Relaxed structures from a DFT study of a Ga vacancy near the interface of Si3N4 on the polar faces of Al0.25Ga0.75N

They can include metastable forms and reference structures, such as a clean host or a free molecule. Learned potentials proposed many of the starting structures, and made any amorphous part.

A periodic cell (Al20Ga54H21N146Si50, net moment 1 μB), relaxed in r2SCAN:
291
Lattice="11.4786 0 0 -0.4415 11.4701 0 -0.3003 -0.2072 23.7841" pbc="T T T"
H 7.28 10.305 0.019
N 10.194 1.192 0.475
N 0.037 6.622 0.54
N 9.169 4.4 0.681
N 6.985 1.972 0.777
N 3.826 2.707 0.835
N 0.746 3.515 0.838
N 6.084 5.019 0.77
N 2.118 8.89 0.848
N 10.558 9.67 0.819
N 4.299 11.072 0.774
N 3.096 5.797 0.949
N 8.295 7.36 0.913
N 5.239 8.034 0.906
N 1.631 0.404 0.962
N 7.466 10.413 1.006
Ga 8.737 2.488 1.236
Al 0.399 1.673 1.349
Ga 10.131 7.844 1.319
Al 9.248 10.957 1.313
Ga 6.533 0.269 1.416
Ga 3.359 0.886 1.432
Ga 5.684 3.179 1.394
Ga 10.945 4.863 1.398
Ga 7.83 5.561 1.445
Al 4.759 6.261 1.448
Ga 1.783 7.037 1.37
Al 0.828 10.175 1.422
Ga 2.573 4.088 1.455
Ga 6.984 8.623 1.54
Ga 3.9 9.324 1.487
N 8.785 2.499 3.244
N 9.228 10.917 3.235
N 0.352 1.75 3.263
N 10.957 4.835 3.311
N 10.092 7.82 3.278
N 0.842 10.06 3.343
N 6.522 0.195 3.364
N 3.488 0.944 3.382
N 5.656 3.308 3.354
N 2.571 4.046 3.404
N 7.818 5.532 3.368
N 4.817 6.32 3.371
N 1.724 7.098 3.372
N 6.945 8.599 3.448
N 3.895 9.311 3.415
Ga 1.677 0.445 3.894
Ga 10.094 1.228 3.935
Ga 6.994 2.001 3.929
Ga 9.194 4.268 3.946
Al 3.035 5.818 3.92
Ga 10.52 9.606 3.942
Ga 3.899 2.744 3.986
Ga 0.798 3.51 3.962
Al 6.079 5.044 3.969
Ga -0.05 6.599 3.992
Ga 8.33 7.326 3.977
Al 5.214 8.068 4.011
Al 2.139 8.839 3.974
Ga 7.45 10.423 3.965
Ga 4.343 11.136 4.031
N 1.686 0.452 5.884
N 10.103 1.209 5.877
N 6.985 1.943 5.899
N 3.887 2.739 5.931
N 0.772 3.531 5.916
N 9.244 4.279 5.893
N 6.089 5.029 5.854
N 2.988 5.84 5.85
N -0.042 6.539 5.942
N 8.324 7.335 5.911
N 5.186 8.124 5.893
N 2.167 8.839 5.885
N 10.509 9.567 5.917
N 7.421 10.443 5.907
N 4.367 11.122 5.987
Ga 0.811 10.122 6.399
Al 6.556 0.198 6.539
Ga 8.764 2.473 6.516
Ga 5.666 3.244 6.534
Ga 2.563 4.044 6.519
Al 10.972 4.781 6.514
Ga 7.859 5.53 6.487
Ga 4.767 6.314 6.514
Al 1.703 7.086 6.475
Ga 6.981 8.638 6.495
Al 3.894 9.363 6.515
Ga 3.451 0.954 6.563
Ga 0.373 1.731 6.56
Ga 9.216 10.896 6.557
Ga 10.077 7.79 6.68
N 6.549 0.197 8.441
N 10.979 4.792 8.406
N 7.812 5.536 8.419
N 1.667 7.125 8.37
N 6.984 8.618 8.438
N 3.91 9.336 8.412
N 9.229 10.947 8.449
N 3.415 0.997 8.53
N 0.422 1.724 8.529
N 8.763 2.491 8.451
N 5.629 3.281 8.489
N 2.606 4.017 8.479
N 4.809 6.327 8.474
N 0.703 10.273 8.493
N -0.374 9.763 8.896
Ga 9.188 4.294 9.02
Al 6.097 5.035 9.048
Ga -0.154 6.653 8.964
Ga 8.382 7.34 8.953
Al 5.254 8.092 9.031
Ga 10.1 1.199 9.127
Ga 6.99 1.989 9.092
Al 3.902 2.77 9.106
Ga 0.83 3.545 9.138
Ga 3 5.815 9.092
Ga 7.513 10.402 9.098
Ga 4.329 11.148 9.085
Al 1.722 0.566 9.239
Ga 2.241 8.765 9.18
N 9.192 4.334 10.94
N 6.133 5.035 10.935
N -0.05 6.719 10.89
N 8.401 7.428 10.866
N 5.22 8.115 10.911
N 3.908 2.799 11.002
N 2.95 5.881 11.032
N 4.276 11.075 11.017
N 1.708 0.51 11.122
N 10.076 1.334 11.059
N 7.041 2.002 11.061
N 0.812 3.542 11.126
N 2.179 8.856 11.09
N 7.461 10.438 11.053
Ga 10.953 4.926 11.497
Ga 7.016 8.623 11.544
Ga 6.494 0.182 11.598
Al 8.79 2.597 11.579
Ga 5.682 3.259 11.632
Ga 7.882 5.661 11.555
Ga 4.783 6.297 11.553
Ga 10.124 8.037 11.619
Al 3.945 9.299 11.63
N 10.591 9.854 11.594
Ga 3.499 1.004 11.727
Al 0.343 1.75 11.671
Al 1.642 7.112 11.665
Ga 2.597 4.089 11.786
Ga 9.18 11.049 11.788
Ga 0.917 10.176 11.951
H 0.241 1.569 13.246
H 3.76 1.165 13.306
N 6.094 0.023 13.426
N 8.936 2.952 13.387
N 10.803 5.202 13.43
N 4.997 6.121 13.449
N 6.987 8.273 13.428
N 8.062 5.766 13.475
N 1.385 7.179 13.537
N 9.98 7.772 13.511
N 4.07 8.701 13.557
N 5.574 3.165 13.718
N 2.948 4.287 13.658
N 9.001 0.039 13.839
H -0.011 4.523 13.83
H 6.545 3.413 13.943
Si 9.148 4.573 13.917
N 1.642 9.863 13.856
Si 8.394 7.404 14.006
Si 5.496 7.625 14.035
H 4.268 9.632 13.962
Si -0.217 6.838 14.119
Si 4.553 4.667 14.209
H 0.442 2.662 14.296
Si 2.393 8.354 14.324
Si 5.586 1.358 14.444
H 9.309 10.995 14.351
Si 6.949 11.213 14.503
Si 8.824 1.739 14.58
N 0.55 3.4 15.007
Si 2.17 3.906 15.122
Si 0.907 10.612 15.128
N 7.234 1.416 15.16
N 1.517 0.817 15.386
N 10.675 10.649 15.539
N 9.21 4.343 15.589
N 3.371 2.744 15.706
N 5.689 7.662 15.748
N 8.456 7.852 15.717
N 4.648 0.467 15.774
N 10.087 1.851 15.781
N 6.581 10.185 15.79
N 4.708 4.843 15.943
N -0.379 6.791 15.875
Si 10.615 3.471 16.025
N 2.808 8.042 16.012
Si -0.112 0.813 16.138
Si 3.018 1.185 16.147
H 9.044 5.134 16.196
N 1.95 5.258 16.252
Si 7.034 8.595 16.295
Si 9.804 7.586 16.747
Si 4.373 7.93 16.748
Si 4.54 3.35 16.839
N 1.286 10.032 16.771
Si 5.26 10.868 16.779
H 6.417 2.066 16.922
Si 0.499 5.754 17.01
Si 3.444 5.399 17.055
Si -0.368 10.203 17.159
N 4.244 9.575 17.391
N 11.068 4.213 17.473
Si 2.509 9.163 17.459
N 5.696 2.371 17.585
H 6.807 6.047 17.693
N 2.591 1.359 17.795
N 10.297 8.917 17.796
N -0.153 0.32 17.867
N 9.396 6.437 17.944
N 6.851 0.123 18.035
N 4.06 6.704 17.956
N 7.079 8.769 18.01
N 3.494 4.009 18.057
H 2.023 0.625 18.191
H 8.751 2.139 18.487
N 0.605 6.746 18.45
Si 7.925 5.994 18.648
Si 7.368 10.361 18.737
Si 2.667 2.739 18.795
Si 10.057 3.887 18.91
Si 5.917 1.28 19.01
N 9.634 2.206 18.988
N 8.35 4.43 19.198
Si 10.564 6.512 19.227
N 2.109 8.845 19.198
Si 10.354 0.685 19.278
N 8.973 10.67 19.367
Si 10.107 9.295 19.498
Si 6.497 8.126 19.573
Si 4.272 6.279 19.678
N 4.976 -0.059 19.814
N 1.289 3.028 19.824
Si 1.603 7.267 19.8
N 10.923 4.978 19.938
N 3.797 2.311 19.992
N 5.421 4.906 20.026
N 2.563 5.859 20.135
N 7.495 6.863 20.103
N 4.891 7.925 20.131
N 6.393 2.48 20.235
N 9.899 7.77 20.177
N 6.635 9.755 20.176
Si 7.105 4.048 20.295
N 2.138 0.317 20.367
Si 1.714 10.062 20.437
Si 1.119 4.653 20.47
N -0.031 9.886 20.455
Si 4.889 3.373 20.615
Si 3.769 0.746 20.651
Si 4.778 9.737 20.658
Si 1.122 1.595 20.907
N 10.982 0.934 21
H -0.391 10.701 20.969
Si 8.69 7.374 21.324
N 0.703 7.368 21.425
H 0.161 8.231 21.381
N 3.134 9.875 21.534
Si 7.256 10.093 21.773
N 8.361 0.282 22.015
N 7.343 4.322 22.037
N 0.771 4.826 22.186
N 9.542 6.028 22.221
N 8.203 8.746 22.181
H 7.557 0.829 22.346
N 4.066 0.94 22.333
N 4.503 3.647 22.274
N 5.528 10.147 22.265
Si 9.802 1.253 22.37
N 1.661 2.29 22.399
N 10.102 3.033 22.381
H 5.466 6.141 22.403
Si -0.167 6.238 22.5
Si 8.952 4.403 22.689
Si 5.76 4.749 22.798
Si 4.045 10.825 22.808
Si 3.417 2.41 22.896
Si 0.365 3.347 22.897
H 1.885 8.669 23.61
H 10.211 9.445 23.578
H 7.933 7.308 23.686
H 4.972 7.884 23.669

A periodic cell (Al20Ga54H21N146Si50, charge -3), relaxed in r2SCAN:
291
Lattice="11.4786 0 0 -0.4415 11.4701 0 -0.3003 -0.2072 23.7841" pbc="T T T"
H 7.259 10.333 0.004
N 10.198 1.196 0.463
N 0.044 6.627 0.531
N 9.173 4.405 0.671
N 6.988 1.977 0.758
N 3.832 2.711 0.83
N 0.751 3.518 0.83
N 6.091 5.021 0.762
N 2.126 8.896 0.82
N 10.562 9.679 0.799
N 4.304 11.077 0.77
N 1.637 0.413 0.906
N 3.106 5.8 0.905
N 8.303 7.367 0.902
N 5.239 8.037 0.889
N 7.466 10.424 0.986
Ga 8.734 2.496 1.256
Ga 10.14 7.858 1.334
Al 9.25 10.962 1.313
Ga 6.537 0.28 1.433
Ga 3.353 0.889 1.443
Al 0.41 1.672 1.353
Ga 5.691 3.181 1.409
Ga 10.951 4.866 1.403
Ga 7.837 5.57 1.448
Al 4.76 6.265 1.448
Ga 1.8 7.045 1.371
Al 0.84 10.187 1.405
Ga 2.584 4.101 1.461
Ga 6.983 8.631 1.528
Ga 3.9 9.327 1.494
N 0.363 1.754 3.25
N 8.788 2.516 3.242
N 9.227 10.937 3.211
N 10.964 4.84 3.299
N 1.744 7.108 3.344
N 10.105 7.839 3.272
N 0.865 10.075 3.298
N 6.524 0.209 3.362
N 3.49 0.953 3.372
N 5.664 3.318 3.353
N 2.579 4.058 3.396
N 7.823 5.542 3.355
N 4.822 6.325 3.359
N 6.941 8.612 3.421
N 3.899 9.32 3.405
Ga 1.682 0.44 3.942
Ga 10.102 1.238 3.948
Al 3.042 5.83 3.945
Ga 10.552 9.65 3.949
Ga 7 2.01 3.957
Ga 3.901 2.749 4.003
Ga 0.805 3.513 3.979
Ga 9.204 4.287 3.969
Al 6.089 5.056 3.983
Ga -0.027 6.607 3.993
Ga 8.329 7.345 3.974
Al 5.216 8.08 4.019
Al 2.135 8.855 4.002
Ga 7.456 10.43 3.978
Ga 4.341 11.142 4.051
N 1.691 0.469 5.873
N 10.103 1.237 5.869
N 6.991 1.956 5.908
N 3.898 2.748 5.931
N 0.78 3.547 5.917
N 9.257 4.307 5.901
N 6.108 5.042 5.857
N 3.006 5.841 5.851
N -0.008 6.549 5.907
N 8.318 7.361 5.876
N 5.187 8.129 5.885
N 2.171 8.838 5.874
N 10.537 9.65 5.864
N 7.409 10.449 5.896
N 4.362 11.128 5.986
Ga 8.778 2.493 6.541
Ga 2.572 4.052 6.54
Al 10.991 4.816 6.543
Ga 7.882 5.575 6.523
Ga 4.779 6.325 6.533
Al 1.719 7.102 6.501
Ga 6.983 8.645 6.516
Al 3.88 9.36 6.549
Al 6.551 0.203 6.555
Ga 3.435 0.956 6.596
Ga 0.384 1.729 6.571
Ga 5.674 3.26 6.553
Ga 10.112 7.875 6.564
Ga 0.819 10.139 6.625
Ga 9.22 10.907 6.599
N 6.496 0.224 8.444
N 11.018 4.766 8.428
N 7.802 5.548 8.443
N 1.736 7.096 8.383
N 10.062 7.72 8.39
N 6.95 8.621 8.447
N 3.959 9.314 8.426
N 9.092 11.03 8.437
N 3.437 1.049 8.546
N 0.431 1.705 8.528
N 8.759 2.544 8.466
N 5.636 3.293 8.502
N 2.623 4.019 8.493
N 4.83 6.318 8.486
N 1.047 10.253 8.46
Ga 9.208 4.339 9.026
Ga -0.059 6.646 9.022
Ga 8.36 7.385 9.013
Al 5.244 8.098 9.038
Ga 10.095 1.194 9.092
Ga 6.999 1.99 9.086
Al 3.91 2.776 9.11
Ga 0.843 3.508 9.129
Al 6.112 5.038 9.055
Ga 3.013 5.836 9.094
Ga 2.116 8.891 9.108
Ga 7.468 10.416 9.062
Ga 4.288 11.133 9.056
Al 1.711 0.424 9.161
N 8.362 7.405 10.939
N 5.226 8.099 10.933
N 10.088 1.329 11.049
N 3.92 2.793 11.022
N 9.2 4.327 10.963
N 6.138 5.022 10.95
N 2.971 5.86 11.05
N -0.009 6.669 10.961
N 7.447 10.42 11.041
N 4.273 11.062 11.017
N 1.724 0.499 11.126
N 7.048 1.987 11.071
N 0.827 3.517 11.135
N 2.189 8.825 11.102
Ga 10.973 4.899 11.507
Ga 6.496 0.161 11.583
Al 8.802 2.581 11.577
Ga 5.698 3.254 11.629
Ga 7.882 5.648 11.572
Ga 4.791 6.289 11.553
Ga 10.13 8 11.577
Ga 7.01 8.616 11.565
Al 3.929 9.276 11.602
N 10.594 9.813 11.565
Ga 9.204 11.008 11.637
Ga 3.509 0.989 11.665
Al 0.36 1.726 11.65
Al 1.667 7.101 11.675
Ga 2.599 4.079 11.775
Ga 0.92 10.145 11.85
H 0.242 1.586 13.239
H 3.949 1.213 13.335
N 6.077 -0.043 13.413
N 8.926 2.941 13.4
N 10.798 5.182 13.456
N 8.053 5.753 13.508
N 4.993 6.114 13.463
N 9.985 7.758 13.511
N 6.983 8.273 13.465
N 1.4 7.154 13.568
N 4.07 8.683 13.576
N 5.569 3.171 13.71
N 2.944 4.266 13.667
H -0.017 4.505 13.85
N 8.964 0.045 13.858
Si 9.142 4.559 13.925
H 4.273 9.625 13.948
N 1.648 9.848 13.871
H 6.537 3.395 13.961
Si 8.399 7.395 14
Si 5.493 7.617 14.041
Si -0.215 6.826 14.108
Si 4.555 4.653 14.198
H 0.431 2.649 14.291
Si 2.394 8.348 14.325
H 9.287 10.98 14.302
Si 5.485 1.311 14.358
Si 6.923 11.208 14.5
Si 8.781 1.717 14.577
N 0.547 3.368 15.027
N 7.17 1.406 15.132
Si 2.166 3.885 15.121
Si 0.903 10.593 15.125
N 1.501 0.801 15.391
N 9.201 4.329 15.604
N 10.672 10.627 15.551
N 3.359 2.719 15.716
N 8.46 7.849 15.725
N 4.613 0.425 15.776
N 10.057 1.835 15.794
N 5.686 7.643 15.766
N 6.565 10.175 15.798
N 4.704 4.821 15.944
N -0.377 6.782 15.882
Si 10.602 3.45 16.026
N 2.805 8.03 16.035
Si -0.133 0.798 16.123
Si 3.002 1.158 16.152
H 9.06 5.137 16.193
N 1.948 5.236 16.263
Si 7.031 8.588 16.285
Si 9.807 7.581 16.743
Si 4.534 3.328 16.828
Si 4.372 7.918 16.757
N 1.291 10.035 16.79
Si 5.244 10.853 16.768
H 6.38 2.018 16.877
Si 0.497 5.742 17.006
Si 3.448 5.382 17.052
Si -0.363 10.198 17.165
N 4.247 9.559 17.415
N 11.062 4.2 17.475
Si 2.51 9.152 17.458
N 5.69 2.343 17.569
H 6.808 6.042 17.692
N 2.579 1.344 17.804
N 10.306 8.909 17.805
N -0.161 0.314 17.87
N 9.398 6.436 17.949
N 6.855 0.113 18.034
N 4.062 6.683 17.962
N 7.084 8.759 18.01
N 3.5 3.993 18.059
H 1.994 0.622 18.193
H 8.769 2.126 18.45
N 0.608 6.731 18.455
Si 7.927 5.99 18.644
Si 7.368 10.351 18.731
Si 2.662 2.729 18.791
Si 10.055 3.879 18.905
Si 5.924 1.271 18.995
N 9.625 2.198 18.996
N 8.347 4.424 19.193
Si 10.565 6.505 19.227
N 2.107 8.834 19.205
Si 10.352 0.678 19.28
N 8.971 10.661 19.373
Si 10.109 9.289 19.499
Si 6.498 8.121 19.569
Si 4.272 6.27 19.676
N 4.974 -0.058 19.809
N 1.281 3.022 19.818
Si 1.604 7.257 19.802
N 10.917 4.969 19.937
N 3.784 2.31 19.999
N 5.423 4.899 20.02
N 2.564 5.849 20.139
N 7.496 6.857 20.101
N 4.893 7.916 20.133
N 6.387 2.475 20.221
N 9.903 7.764 20.178
N 6.632 9.75 20.172
Si 7.104 4.041 20.291
N 2.137 0.31 20.372
Si 1.716 10.055 20.439
Si 1.113 4.645 20.468
N -0.03 9.881 20.462
Si 4.887 3.368 20.61
Si 3.769 0.743 20.65
Si 4.779 9.738 20.654
Si 1.122 1.592 20.908
N 10.982 0.93 21.001
H -0.389 10.699 20.971
Si 8.693 7.367 21.321
N 0.706 7.361 21.423
H 0.167 8.226 21.381
N 3.138 9.874 21.532
Si 7.258 10.093 21.768
N 8.363 0.281 22.014
N 7.347 4.312 22.029
N 0.768 4.824 22.18
N 9.543 6.024 22.213
N 8.204 8.745 22.165
N 4.071 0.94 22.328
N 4.509 3.643 22.267
N 5.529 10.149 22.256
H 7.567 0.813 22.387
Si 9.805 1.252 22.384
N 1.668 2.297 22.388
N 10.107 3.033 22.371
H 5.479 6.13 22.387
Si -0.165 6.237 22.509
Si 8.956 4.398 22.689
Si 5.766 4.742 22.801
Si 4.049 10.827 22.814
Si 3.422 2.41 22.899
Si 0.369 3.346 22.898
H 1.906 8.667 23.584
H 10.209 9.448 23.56
H 7.947 7.31 23.676
H 4.96 7.883 23.653

A periodic cell (Al20Ga54H21N146Si50, charge -2, net moment 1 μB), relaxed in r2SCAN:
291
Lattice="11.4786 0 0 -0.4415 11.4701 0 -0.3003 -0.2072 23.7841" pbc="T T T"
H 7.262 10.321 0.005
N 10.196 1.193 0.462
N 0.041 6.624 0.529
N 9.171 4.402 0.67
N 6.987 1.972 0.761
N 3.831 2.707 0.83
N 0.75 3.515 0.829
N 6.09 5.017 0.763
N 2.124 8.892 0.824
N 10.56 9.675 0.802
N 4.302 11.073 0.768
N 1.635 0.409 0.909
N 3.103 5.796 0.911
N 8.301 7.363 0.904
N 5.238 8.033 0.893
N 7.465 10.418 0.988
Ga 8.733 2.491 1.254
Ga 10.139 7.854 1.334
Al 9.248 10.958 1.313
Ga 6.536 0.274 1.431
Ga 3.351 0.884 1.442
Al 0.407 1.668 1.353
Ga 5.69 3.176 1.406
Ga 10.949 4.862 1.401
Ga 7.836 5.566 1.448
Al 4.758 6.262 1.448
Ga 1.796 7.041 1.371
Al 0.838 10.183 1.407
Ga 2.581 4.095 1.46
Ga 6.982 8.626 1.532
Ga 3.898 9.323 1.494
N 8.787 2.507 3.244
N 9.226 10.929 3.216
N 0.359 1.745 3.254
N 10.963 4.833 3.301
N 1.74 7.102 3.349
N 10.103 7.832 3.275
N 0.861 10.069 3.303
N 6.523 0.201 3.364
N 3.487 0.945 3.375
N 5.661 3.309 3.353
N 2.576 4.05 3.397
N 7.822 5.534 3.357
N 4.82 6.319 3.36
N 6.94 8.605 3.427
N 3.895 9.314 3.408
Ga 1.679 0.431 3.942
Ga 10.1 1.228 3.95
Al 3.039 5.822 3.938
Ga 10.549 9.642 3.949
Ga 6.999 2.002 3.953
Ga 3.899 2.741 3.999
Ga 0.802 3.504 3.975
Ga 9.202 4.278 3.964
Al 6.086 5.048 3.979
Ga -0.031 6.6 3.993
Ga 8.328 7.338 3.975
Al 5.213 8.072 4.016
Al 2.131 8.849 4.002
Ga 7.456 10.424 3.978
Ga 4.34 11.135 4.048
N 3.002 5.83 5.849
N 1.686 0.453 5.883
N 10.1 1.221 5.879
N 6.989 1.946 5.91
N 3.895 2.737 5.932
N 0.777 3.532 5.918
N 9.254 4.293 5.901
N 6.104 5.03 5.855
N -0.014 6.538 5.913
N 8.317 7.351 5.883
N 5.185 8.12 5.886
N 2.165 8.833 5.88
N 10.534 9.638 5.87
N 7.411 10.442 5.903
N 4.361 11.12 5.989
Ga 8.775 2.481 6.538
Ga 5.67 3.249 6.545
Ga 2.568 4.041 6.532
Al 10.988 4.801 6.534
Ga 7.877 5.561 6.51
Ga 4.776 6.314 6.524
Al 1.718 7.092 6.494
Ga 6.979 8.637 6.509
Al 3.878 9.351 6.542
Al 6.549 0.193 6.552
Ga 3.433 0.947 6.589
Ga 0.38 1.717 6.572
Ga 10.11 7.865 6.569
Ga 0.811 10.127 6.629
Ga 9.22 10.892 6.604
N 6.5 0.209 8.448
N 11.016 4.749 8.424
N 7.798 5.53 8.435
N 1.736 7.084 8.38
N 10.062 7.721 8.407
N 6.944 8.614 8.447
N 3.949 9.305 8.425
N 3.429 1.03 8.546
N 0.424 1.688 8.541
N 8.76 2.523 8.471
N 5.631 3.278 8.5
N 2.618 4.005 8.491
N 4.827 6.305 8.481
N 1.015 10.231 8.483
N 9.108 10.998 8.458
Ga 9.205 4.325 9.013
Al 6.106 5.024 9.046
Ga -0.057 6.621 8.995
Ga 8.345 7.365 8.984
Al 5.237 8.085 9.025
Ga 4.286 11.123 9.047
Ga 10.089 1.175 9.101
Ga 6.993 1.98 9.079
Al 3.904 2.761 9.102
Ga 0.842 3.492 9.123
Ga 3.014 5.82 9.083
Ga 2.115 8.877 9.1
Ga 7.468 10.404 9.067
Al 1.707 0.41 9.162
N 6.134 5.01 10.946
N -0.002 6.652 10.943
N 8.344 7.394 10.915
N 5.22 8.086 10.922
N 3.912 2.779 11.017
N 9.2 4.325 10.953
N 2.969 5.848 11.043
N 4.261 11.051 11.012
N 1.709 0.468 11.139
N 10.077 1.304 11.068
N 7.043 1.98 11.069
N 0.824 3.499 11.14
N 2.183 8.815 11.103
N 7.438 10.414 11.055
Ga 10.975 4.88 11.5
Ga 4.788 6.277 11.547
Ga 10.108 7.915 11.511
Ga 6.993 8.607 11.549
Ga 6.473 0.159 11.571
Al 8.793 2.588 11.564
Ga 5.689 3.243 11.624
Ga 7.873 5.635 11.56
Al 3.933 9.264 11.59
Ga 3.505 0.983 11.669
Al 0.353 1.714 11.658
Al 1.674 7.086 11.665
N 10.566 9.793 11.695
Ga 2.599 4.069 11.773
Ga 9.104 11.067 11.788
Ga 0.998 10.142 11.921
H 0.225 1.546 13.244
H 3.928 1.201 13.325
N 6.08 -0.032 13.406
N 8.928 2.956 13.385
N 10.797 5.208 13.446
N 8.077 5.784 13.492
N 5.003 6.114 13.455
N 9.994 7.806 13.457
N 6.979 8.289 13.45
N 1.402 7.165 13.553
N 4.068 8.688 13.564
N 5.568 3.166 13.711
N 2.946 4.275 13.659
N 8.988 0.028 13.829
H -0.013 4.54 13.856
Si 9.148 4.575 13.918
H 4.277 9.63 13.937
N 1.633 9.851 13.861
H 6.538 3.392 13.956
Si 8.396 7.428 13.983
Si 5.493 7.62 14.035
Si -0.208 6.848 14.094
Si 4.554 4.657 14.197
H 0.43 2.657 14.28
Si 2.402 8.347 14.321
Si 5.494 1.319 14.362
H 9.293 10.993 14.35
Si 6.924 11.209 14.488
Si 8.788 1.739 14.567
N 0.543 3.382 15.007
N 7.193 1.404 15.119
Si 2.165 3.894 15.114
Si 0.902 10.605 15.126
N 1.507 0.81 15.384
N 10.67 10.64 15.539
N 9.198 4.333 15.592
N 3.359 2.73 15.708
N 8.47 7.876 15.7
N 4.621 0.438 15.767
N 10.063 1.84 15.774
N 5.691 7.653 15.756
N 6.574 10.185 15.789
N 4.702 4.831 15.939
N -0.384 6.8 15.86
Si 10.603 3.458 16.017
N 2.808 8.04 16.02
Si -0.126 0.809 16.124
Si 3.007 1.17 16.148
H 9.05 5.133 16.192
N 1.945 5.248 16.248
Si 7.034 8.597 16.281
Si 9.805 7.593 16.737
Si 4.532 3.338 16.826
Si 4.375 7.925 16.751
N 1.286 10.033 16.774
Si 5.251 10.863 16.768
H 6.388 2.035 16.884
Si 3.442 5.39 17.047
Si 0.493 5.754 16.994
Si -0.368 10.205 17.159
N 4.246 9.568 17.4
N 11.062 4.21 17.461
Si 2.51 9.159 17.454
N 5.688 2.353 17.565
H 6.807 6.047 17.681
N 2.582 1.351 17.797
N 10.299 8.918 17.795
N -0.161 0.322 17.861
N 9.394 6.441 17.932
N 6.852 0.12 18.027
N 4.057 6.693 17.952
N 7.086 8.766 18.001
N 3.492 4 18.05
H 2.014 0.62 18.197
N 0.603 6.744 18.438
H 8.749 2.136 18.478
Si 7.925 5.994 18.636
Si 7.367 10.359 18.728
Si 2.663 2.734 18.79
Si 10.055 3.886 18.898
Si 5.917 1.278 18.996
N 9.631 2.206 18.983
N 8.347 4.43 19.185
Si 10.563 6.511 19.216
N 2.105 8.841 19.194
Si 10.353 0.686 19.278
N 8.972 10.669 19.363
Si 10.105 9.294 19.496
Si 6.498 8.125 19.564
Si 4.271 6.275 19.671
N 4.973 -0.057 19.802
N 1.283 3.025 19.814
Si 1.6 7.262 19.793
N 10.92 4.977 19.924
N 3.793 2.309 19.987
N 5.42 4.903 20.013
N 2.56 5.855 20.126
N 7.495 6.86 20.092
N 4.892 7.921 20.122
N 6.391 2.48 20.216
N 9.898 7.767 20.167
N 6.633 9.754 20.166
Si 7.104 4.047 20.287
N 2.136 0.315 20.364
Si 1.715 10.059 20.434
Si 1.113 4.649 20.465
N -0.032 9.886 20.451
Si 3.769 0.745 20.647
Si 4.888 3.371 20.608
Si 4.778 9.741 20.651
Si 1.121 1.595 20.905
N 10.982 0.932 20.995
H -0.39 10.703 20.963
Si 8.692 7.369 21.317
N 0.702 7.363 21.412
H 0.162 8.228 21.372
N 3.136 9.876 21.525
Si 7.257 10.095 21.765
N 8.361 0.283 22.008
N 7.346 4.317 22.025
N 0.766 4.824 22.175
N 9.542 6.025 22.207
N 8.203 8.746 22.158
N 4.07 0.94 22.324
N 4.507 3.644 22.264
N 5.527 10.15 22.251
H 7.565 0.816 22.38
Si 9.803 1.253 22.383
N 1.668 2.298 22.385
N 10.106 3.033 22.369
H 5.475 6.131 22.388
Si -0.166 6.238 22.505
Si 8.955 4.399 22.687
Si 5.764 4.742 22.801
Si 4.047 10.827 22.811
Si 3.422 2.409 22.898
Si 0.368 3.346 22.896
H 1.902 8.664 23.587
H 10.207 9.444 23.563
H 7.944 7.304 23.677
H 4.961 7.881 23.657
